## SiH<sub>2</sub>I<sub>2</sub> + SiH<sub>2</sub>Cl<sub>2</sub> → SiH<sub>2</sub>ISiHCl<sub>2</sub> + HI (silylation, gas phase)
ωB97X-D3(BJ) results
Δ‡S at 298 K and 1 bar (singlet PES, referenced to separated reactants): -158.3 J/(mol K)
zero-point energy correction to the activation enthalpy from separated reactants (singlet pathway): -4.0 kJ/mol

## protolytic elimination of CH<sub>4</sub> from Al(CH<sub>3</sub>)ClF + HF to form AlClF<sub>2</sub> in the gas phase
ωB97X-D3(BJ) results
Δ‡S at 298 K and 1 bar (singlet PES, referenced to separated reactants): -146.6 J/(mol K)
zero-point energy correction to the activation enthalpy from separated reactants (singlet pathway): 1.7 kJ/mol

## reaction Ti(CH<sub>3</sub>)Cl<sub>3</sub>(g) + SiH<sub>3</sub>N(CH<sub>3</sub>)<sub>2</sub>(g) → Ti(N(CH<sub>3</sub>)<sub>2</sub>)(CH<sub>3</sub>)Cl<sub>2</sub>(g) + SiH<sub>3</sub>Cl(g) (ligand exchange)
ωB97X-D3(BJ) results
Δ‡S at 298 K and 1 bar (singlet PES, referenced to separated reactants): -199.5 J/(mol K)
zero-point energy correction to the activation enthalpy from separated reactants (singlet pathway): 7.5 kJ/mol

## gas-phase [Co(tmeda)Cl<sub>2</sub>] + NH<sub>2</sub> ⟶ [Co(CH<sub>3</sub>N(CH<sub>3</sub>)CH<sub>2</sub>CHN(CH<sub>3</sub>)CH<sub>3</sub>)Cl<sub>2</sub>] + NH<sub>3</sub>, tmeda: tetramethylethylenediamine
ωB97X-D3(BJ) results
remark: spin-contaminated
ΔS‡(298 K, 1 bar) from separated reactants on the triplet surface: -148.4 J/(mol K)
ZPE correction to ΔH‡ (triplet surface, relative to separated reactants): 1.9 kJ/mol